r2SCAN predicts that rhombohedral Ag6F12Y (R-3) has a maximum local magnetic moment of 0.32 Bohr magnetons, a magnetisation μ0M of 0.12 T, an abs(P(EF)) of 100 % and an energy of the lowest non-ferromagnetic order relative to the ferromagnetic state of 5 meV per magnetic atom.
HSE06 predicts that orthorhombic AgBaScSe3 (Cmcm) has a computed band gap of 1.74 eV.